{"formula": "hexagonal CuTi₆TeSe", "sg": "P-6", "xc": "SevenNet-0 (machine-learned potential)", "GH [GPa]": 27.75, "Young's modulus E in the Hill approximation [GPa]": 76.77, "highest Γ-point phonon frequency of the simulation cell [1/cm]": 234.2, "energy relative to the composition-weighted average of Ti₆CuTe₂ and Ti₆CuSe₂ in their P-62m forms [meV atom⁻¹]": 6.104, "ν_VRH": 0.383, "aggregate compressional wave velocity VP [km s⁻¹]": 4.926}
{"formula": "tetragonal ordered MgSe₀.₅Te₀.₅", "sg": "I-42d", "xc": "DFT (PBEsol)", "GH [GPa]": 13.21, "Young's modulus E in the Hill approximation [GPa]": 35.85, "second-order elastic constant C11 [GPa]": 52.07, "second-order elastic constant C12 [GPa]": 36.86, "second-order elastic constant C13 [GPa]": 36.89, "second-order elastic constant C33 [GPa]": 51.73}
{"formula": "orthorhombic PtTa", "sg": "Cmcm", "xc": "PET-MAD-S 1.6 (machine-learned potential)", "GH [GPa]": 61.96, "Young's modulus E in the Hill approximation [GPa]": 171.7, "ν_VRH": 0.386, "aggregate compressional wave velocity VP [km s⁻¹]": 4.190, "transverse acoustic velocity vT in polycrystalline form [km s⁻¹]": 1.808, "Debye temperature (elastic) [K]": 239.0}
{"formula": "monoclinic CaAsP", "sg": "Pm", "xc": "DFT (r2SCAN)", "remark": "doubtful: the cells may differ in a second way, such as a distortion that only some of them made, so their differences needn't come from the stated change", "GH [GPa]": 33.32, "Young's modulus E in the Hill approximation [GPa]": 82.85, "energy relative to the composition-weighted average of CaAs₂ and CaP₂ in their P21/m forms [meV atom⁻¹]": 23.5}
{"formula": "Hf2ZrSnS8", "sg": "C2/m", "xc": "PET-MAD-S 1.6+D3(BJ) (machine-learned potential)", "GH [GPa]": 22.85, "Young's modulus E in the Hill approximation [GPa]": 56.66, "ν_VRH": 0.240}
{"formula": "monoclinic Cd₄ZnSe₂S₃", "sg": "C2", "xc": "PET-MAD-S 1.6 (machine-learned potential)", "GH [GPa]": 17.99, "Young's modulus E in the Hill approximation [GPa]": 48.93, "highest Γ-point phonon frequency of the simulation cell [1/cm]": 296.2, "energy relative to the composition-weighted average of ZnCd₄Se₅ and ZnCd₄S₅ in their I-4 forms [meV atom⁻¹]": 2.985, "ν_VRH": 0.360, "aggregate compressional wave velocity VP [km s⁻¹]": 4.039}
{"formula": "orthorhombic ZnIrLa", "sg": "Pnma", "xc": "PET-OMAD-S (machine-learned potential)", "GH [GPa]": 27.58, "Young's modulus E in the Hill approximation [GPa]": 75.84, "ν_VRH": 0.375, "aggregate compressional wave velocity VP [km s⁻¹]": 3.554, "transverse acoustic velocity vT in polycrystalline form [km s⁻¹]": 1.590, "Debye temperature (elastic) [K]": 196.3}
{"formula": "La3MnGaS7", "sg": "P63", "xc": "MACE-MPA-0 (machine-learned potential)", "remark": "not the ground state", "GH [GPa]": 25.08, "Young's modulus E in the Hill approximation [GPa]": 64.30, "second-order elastic constant C11 [GPa]": 87.70, "second-order elastic constant C12 [GPa]": 27.36, "second-order elastic constant C13 [GPa]": 39.95, "second-order elastic constant C33 [GPa]": 56.99}
{"formula": "orthorhombic Mn₅Ta", "sg": "Cmmm", "xc": "PET-OMat-S (machine-learned potential)", "GH [GPa]": 76.63, "Young's modulus E in the Hill approximation [GPa]": 197.1, "highest Γ-point phonon frequency of the simulation cell [1/cm]": 274.3, "ν_VRH": 0.286, "aggregate compressional wave velocity VP [km s⁻¹]": 5.022, "transverse acoustic velocity vT in polycrystalline form [km s⁻¹]": 2.748}
{"formula": "Cd2Si2SbAs3", "sg": "C2", "xc": "hybrid DFT (HSE06)", "GH [GPa]": 32.99, "Young's modulus E in the Hill approximation [GPa]": 84.44, "energy relative to the composition-weighted average of CdSiAs₂ and CdSiSb₂ in their I-42d forms [meV atom⁻¹]": 15.85, "ν_VRH": 0.280, "aggregate compressional wave velocity VP [km s⁻¹]": 4.587, "transverse acoustic velocity vT in polycrystalline form [km s⁻¹]": 2.536}
{"formula": "monoclinic BiSc₆Sb₂Se₃", "sg": "C2/m", "xc": "PET-MAD-S 1.6 (machine-learned potential)", "GH [GPa]": 41.85, "Young's modulus E in the Hill approximation [GPa]": 103.9, "highest Γ-point phonon frequency of the simulation cell [1/cm]": 220.6, "energy relative to the composition-weighted average of Sc₂BiSe and Sc₂SbSe in their R-3m forms [meV atom⁻¹]": 4.615, "ν_VRH": 0.241, "aggregate compressional wave velocity VP [km s⁻¹]": 4.619}
{"formula": "Ni6Co4CuAl", "sg": "Imm2", "xc": "EAM (force field)", "GH [GPa]": 62.92, "Young's modulus E in the Hill approximation [GPa]": 166.3, "highest Γ-point phonon frequency of the simulation cell [1/cm]": 333.4, "energy relative to the composition-weighted average of Ni₆Cu₅Al and Ni₆Co₅Al in their Immm forms [meV atom⁻¹]": 3.165, "ν_VRH": 0.321, "aggregate compressional wave velocity VP [km s⁻¹]": 5.389}
{"formula": "rhombohedral Sn₂Pd₄YMg", "sg": "R-3m", "xc": "MACE-MPA-0 (machine-learned potential)", "GH [GPa]": 28.68, "Young's modulus E in the Hill approximation [GPa]": 78.49, "second-order elastic constant C11 [GPa]": 163.5, "second-order elastic constant C12 [GPa]": 78.33, "second-order elastic constant C13 [GPa]": 76.50, "second-order elastic constant C33 [GPa]": 117.2}
{"formula": "rhombohedral Zr₈C₄N", "sg": "R-3m", "xc": "PET-MAD-S 1.6 (machine-learned potential)", "GH [GPa]": 93.03, "Young's modulus E in the Hill approximation [GPa]": 226.5, "second-order elastic constant C11 [GPa]": 282.6, "second-order elastic constant C12 [GPa]": 72.65, "second-order elastic constant C13 [GPa]": 62.63, "second-order elastic constant C33 [GPa]": 244.4}
{"formula": "Sc3AsTe2", "sg": "C2/c", "xc": "PET-OMAD-S (machine-learned potential)", "GH [GPa]": 42.70, "Young's modulus E in the Hill approximation [GPa]": 107.4, "ν_VRH": 0.258, "aggregate compressional wave velocity VP [km s⁻¹]": 4.816, "transverse acoustic velocity vT in polycrystalline form [km s⁻¹]": 2.750, "Debye temperature (elastic) [K]": 320.9}
{"formula": "tetragonal SnNb₈", "sg": "I4/mmm", "xc": "PET-OMat-S (machine-learned potential)", "GH [GPa]": 30.22, "Young's modulus E in the Hill approximation [GPa]": 85.16, "second-order elastic constant C11 [GPa]": 199.9, "second-order elastic constant C12 [GPa]": 142.2, "second-order elastic constant C13 [GPa]": 125.5, "second-order elastic constant C33 [GPa]": 216.3}
{"formula": "rhombohedral Mo₃Nb₂", "sg": "R-3m", "xc": "MACE-MPA-0 (machine-learned potential)", "GH [GPa]": 89.86, "Young's modulus E in the Hill approximation [GPa]": 242.8, "second-order elastic constant C11 [GPa]": 387.0, "second-order elastic constant C12 [GPa]": 201.8, "second-order elastic constant C13 [GPa]": 229.4, "second-order elastic constant C33 [GPa]": 348.8}
{"formula": "monoclinic CdPb₃SeTe₃", "sg": "Cm", "xc": "DFT (PBEsol)", "GH [GPa]": 20.06, "Young's modulus E in the Hill approximation [GPa]": 52.63, "ν_VRH": 0.312, "aggregate compressional wave velocity VP [km s⁻¹]": 3.001, "transverse acoustic velocity vT in polycrystalline form [km s⁻¹]": 1.570}
{"formula": "orthorhombic Ni₂WNbGe₂", "sg": "Pmn2₁", "xc": "SevenNet-0 (machine-learned potential)", "GH [GPa]": 35.60, "Young's modulus E in the Hill approximation [GPa]": 100.7, "highest Γ-point phonon frequency of the simulation cell [1/cm]": 252.7, "ν_VRH": 0.415, "aggregate compressional wave velocity VP [km s⁻¹]": 4.814, "transverse acoustic velocity vT in polycrystalline form [km s⁻¹]": 1.837}
{"formula": "hexagonal Cu₃Co₂Ti₃", "sg": "P-62m", "xc": "EAM (force field)", "GH [GPa]": 31.23, "Young's modulus E in the Hill approximation [GPa]": 84.88, "second-order elastic constant C11 [GPa]": 118.1, "second-order elastic constant C12 [GPa]": 85.46, "second-order elastic constant C13 [GPa]": 90.46, "second-order elastic constant C33 [GPa]": 140.1}
{"formula": "tetragonal Ga₃MgCa", "sg": "I-4m2", "xc": "MACE-MPA-0 (machine-learned potential)", "GH [GPa]": 25.14, "Young's modulus E in the Hill approximation [GPa]": 62.89, "second-order elastic constant C11 [GPa]": 69.08, "second-order elastic constant C12 [GPa]": 26.52, "second-order elastic constant C13 [GPa]": 26.60, "second-order elastic constant C33 [GPa]": 81.66}
{"formula": "InAlTe3", "sg": "Cc", "xc": "PET-OMAD-S (machine-learned potential)", "GH [GPa]": 15.08, "Young's modulus E in the Hill approximation [GPa]": 36.83, "ν_VRH": 0.221, "aggregate compressional wave velocity VP [km s⁻¹]": 2.821, "transverse acoustic velocity vT in polycrystalline form [km s⁻¹]": 1.688, "Debye temperature (elastic) [K]": 173.5}
{"formula": "tetragonal Al₄NPAs₂", "sg": "I-42m", "xc": "hybrid DFT (HSE06)", "GH [GPa]": 57.18, "Young's modulus E in the Hill approximation [GPa]": 144.8, "second-order elastic constant C11 [GPa]": 157.2, "second-order elastic constant C12 [GPa]": 77.71, "second-order elastic constant C13 [GPa]": 77.79, "second-order elastic constant C33 [GPa]": 147.2}
{"formula": "monoclinic Pt₂GeSi₂", "sg": "P2₁/m", "xc": "PET-MAD-S 1.6 (machine-learned potential)", "GH [GPa]": 53.09, "Young's modulus E in the Hill approximation [GPa]": 140.1, "ν_VRH": 0.320, "aggregate compressional wave velocity VP [km s⁻¹]": 4.447, "transverse acoustic velocity vT in polycrystalline form [km s⁻¹]": 2.290, "Debye temperature (elastic) [K]": 296.8}